Computed values

With rev-vdW-DF2, we obtain for the band of the O-H stretch of hydrogen-bonded OH bonded to Si (one mode per cell) at the reacting site before the step O-HfCl3* + H2Se → O-HfCl2(SeH)* + HCl (earlier: HfCl4 binds at O-H and loses Cl as HCl) on SiO<sub>2</sub>(101) (α-cristobalite, 4.9 single silanols/nm²) (1.6 nm² cell) (remark: such values missed their lab check in r2SCAN+rVV10) a harmonic vibrational wavenumber ν̃ of 3487 cm⁻¹.